{"compound": "KGdTe₂", "space_group": "R3̄m", "method": "HSE06 hybrid DFT", "theoretical Eg [eV]": 2.00}
{"compound": "Ag₂CdSnTe₂Se₂", "space_group": "P1", "method": "HSE06 hybrid DFT", "theoretical Eg [eV]": 0.82}
{"compound": "Mn₃Co₄Si", "space_group": "I4/mmm", "method": "r2SCAN meta-GGA", "theoretical Eg [eV]": 0.00}
{"compound": "Al8SiO14", "space_group": "Cm", "method": "r2SCAN meta-GGA", "theoretical Eg [eV]": 4.13}
{"compound": "La2SiP", "space_group": "C2/m", "method": "HSE06 hybrid DFT", "theoretical Eg [eV]": 0.00}
{"compound": "ordered CuGa₀.₅Al₀.₅Se₂", "space_group": "I4̄", "measured": "CuGa0.5Al0.5Se2 (alloy): band gap 2.21 eV (single crystal, 10 K, from A exciton series, wavelength-modulated reflectivity)", "method": "HSE06 hybrid DFT", "theoretical Eg [eV]": 1.83}
{"compound": "VNi₂P₃", "space_group": "Pmc2₁", "method": "r2SCAN meta-GGA", "theoretical Eg [eV]": 0.00}
{"compound": "Mg2AlSbN4", "space_group": "Pmn21", "method": "r2SCAN meta-GGA", "theoretical Eg [eV]": 2.25}
{"compound": "Li2BaSnTe4", "space_group": "I-42m", "method": "r2SCAN+rVV10", "theoretical Eg [eV]": 0.81}
{"compound": "CdAs₂", "space_group": "I4₁22", "measured": "band gap 1.0 eV (approximate value, crystalline)", "method": "an optimally tuned hybrid with spin-orbit coupling", "theoretical Eg [eV]": 0.90}
{"compound": "CuMg₂InS₄", "space_group": "Pmn2₁", "method": "DD-r2SCANH with spin-orbit coupling", "theoretical Eg [eV]": 2.92}
{"compound": "C₆H₂F₄", "space_group": "P2₁/c", "method": "r2SCAN+D4", "theoretical Eg [eV]": 4.49}
{"compound": "Ba₃SiO₅", "space_group": "I4/mcm", "method": "HSE06 hybrid DFT", "theoretical Eg [eV]": 4.99}
{"compound": "MgCd₂Se₃", "space_group": "Cmc2₁", "method": "HSE06 hybrid DFT", "theoretical Eg [eV]": 2.23}
{"compound": "ikunolite (Bi₄S₃)", "method": "optB86b-vdW", "theoretical Eg [eV]": 0.00}
{"compound": "Zn3PBr2Cl", "space_group": "Pm", "method": "HSEsol", "theoretical Eg [eV]": 2.69}